First-principles data

AuAsO2 (space group C2/m, #12) by DFT-r2SCAN → hole mass (harmonic mean over directions) 0.545 m_e
B3 BeTe by mBJ → hole mass (harmonic mean over directions) 0.326 m_e
InPF6 (space group R-3, #148) by rSCAN → hole mass (harmonic mean over directions) 3.373 m_e
Mg5SnS5Se (space group Pm, #6) by DFT-PBEsol → hole mass (harmonic mean over directions) 0.496 m_e
HfSn4Se10 (space group P-3m1, #164), ε_biax = +1% in the (0001) plane by rev-vdW-DF2 → hole mass (harmonic mean over directions) 0.518 m_e, energy relative to the unstrained cell 1.787 meV/atom, mean in-plane stress, positive in tension 1.103 GPa
C22H14N2 (space group P21/c, #14) by rVV10 (remark: doubtful) → hole mass (harmonic mean over directions) 2.339 m_e
WMoS3Se, 2D slab, -1% in-plane uniaxial strain perpendicular to the shortest lattice vector by mTASK → hole mass (harmonic mean over directions) 0.445 m_e
Mg2HgZnS4 (space group Cm, #8), at the lattice parameters of Cd2HgZnS4 by DFT-r2SCAN (remark: doubtful) → hole mass (harmonic mean over directions) 0.436 m_e
La2Zr2O7 pyrochlore, ε_biax = -1.2% in the (111) plane by r2SCAN+SOC (remark: doubtful) → hole mass (harmonic mean over directions) 0.840 m_e
K4Au2PBi (space group Amm2, #38), +2% strain along the [100] axis, no transverse cell relaxation by DFT-PBEsol (remark: doubtful) → hole mass (harmonic mean over directions) 1.083 m_e
ScIn5B2N8 (space group P3m1, #156) by TM (remark: doubtful: the gap is so narrow that the bands may be inverted) → hole mass (harmonic mean over directions) 0.185 m_e
RbTaP2O8 (space group C2/m, #12), +0.5% uniaxial deformation along [001] by DFT-r2SCAN (remark: doubtful) → hole mass (harmonic mean over directions) 3.596 m_e